Calculated properties

formula  space group  system  functional  remark  result
SiC  P63mc  substitutional Mo on the Si site at the Si-core 30° Shockley partial in the basal plane, 4H polytype, Burgers vector 1/3⟨1-100⟩, line along ⟨11-20⟩, glide plane (0001), core structure: glide set, with its core atoms paired along the line, one defect per 12.3 Å of line  HSE06 on r2SCAN geometries  not checked against measurements  ε(0/-1) − E_VBM in the bulk 3.08 eV
GaP  F-43m  interstitial Li at the P core of the Lomer edge dislocation, Burgers vector 1/2⟨110⟩, line along ⟨110⟩, glide plane (001), core structure: 5/7 ring, one defect per 15.4 Å of line  r²SCAN  not checked against measurements; includes the potential of a charged line, which depends on the cell; the crystal between the cell's cores is strongly sheared  (+1/-1) transition level above the bulk valence band maximum for the defect at the dislocation core 0.77 eV
Si  Fd-3m  nitrogen on the silicon site at the undissociated 60° dislocation, Burgers vector 1/2⟨110⟩, line along ⟨110⟩, glide plane (111), core structure: glide set, with a 5/7 ring and its core atoms paired along the line, one defect per 15.4 Å of line  r²SCAN  not checked against measurements  ε(+1/0) − E_VBM in the bulk 0.14 eV; ε(0/-1) − E_VBM in the bulk 0.68 eV
AlSb  F-43m  vacant Sb site at the Al-core 30° Shockley partial dislocation, Burgers vector 1/6⟨112⟩, line along ⟨110⟩, glide plane (111), core structure: glide set, with its core atoms paired along the line, one defect per 17.5 Å of line  r²SCAN  not checked against measurements; includes the potential of a charged line, which depends on the cell  (+1/-1) transition level above the bulk valence band maximum for the defect at the dislocation core 0.55 eV
GaAs  F-43m  Cr substituting for Ga at the As core of the Lomer edge dislocation, Burgers vector 1/2⟨110⟩, line along ⟨110⟩, glide plane (001), core structure: 5/7 ring, one defect per 16.0 Å of line  r²SCAN  not checked against measurements; the crystal between the cell's cores is strongly sheared  ε(+1/0) − E_VBM in the bulk 0.17 eV; ε(0/-1) − E_VBM in the bulk 0.65 eV
ZnS  F-43m  sulfur on the zinc sublattice at the Zn-core 30° Shockley partial dislocation, Burgers vector 1/6⟨112⟩, line along ⟨110⟩, glide plane (111), core structure: glide set, unreconstructed, one defect per 15.2 Å of line  HSE06 on r2SCAN geometries  not checked against measurements; includes the potential of a charged line, which depends on the cell  (0/-1) transition level above the bulk valence band maximum for the defect at the dislocation core 1.20 eV; (-1/-2) transition level above the bulk valence band maximum for the defect at the dislocation core 1.27 eV
Ge  Fd-3m  substitutional Ti on the Ge site at the 90° Shockley partial dislocation, Burgers vector 1/6⟨112⟩, line along ⟨110⟩, glide plane (111), core structure: glide set, with the double-period reconstruction, one defect per 16.1 Å of line  r²SCAN  not checked against measurements  (0/-1) transition level above the bulk valence band maximum for the defect at the dislocation core 0.08 eV
GaN  P63mc  Na_Ga at an a-type edge threading dislocation, Burgers vector 1/3⟨11-20⟩, line along [0001], glide plane (1-100), core structure: 5/7 ring, one defect per 10.4 Å of line  r²SCAN  not checked against measurements  (+1/0) transition level above the bulk valence band maximum for the defect at the dislocation core 1.25 eV; (0/-2) transition level above the bulk valence band maximum for the defect at the dislocation core 1.38 eV; ε(+1/0) − E_VBM in the bulk 0.12 eV; ε(0/-1) − E_VBM in the bulk 0.51 eV; ε(-1/-2) − E_VBM in the bulk 0.82 eV
BAs  F-43m  B-site P at the 90° As-core Shockley partial, Burgers vector 1/6⟨112⟩, line along ⟨110⟩, glide plane (111), core structure: glide set, with the double-period reconstruction, one defect per 13.5 Å of line  HSE06 on r2SCAN geometries  not checked against measurements; includes the potential of a charged line, which depends on the cell; an electronic state is unsure  (+1/-2) transition level above the bulk valence band maximum for the defect at the dislocation core 0.22 eV
AlN  P63mc  P_N at an a-type edge threading dislocation, Burgers vector 1/3⟨11-20⟩, line along [0001], glide plane (1-100), core structure: 4 ring, one defect per 10.0 Å of line  r²SCAN  not checked against measurements  (+2/0) transition level above the bulk valence band maximum for the defect at the dislocation core 1.13 eV; ε(+1/0) − E_VBM in the bulk 0.46 eV